DFT results

[vdW-DF3-opt1] 2H-SnS2 (space group P-3m1): volume per atom = 22.7 Å^3/atom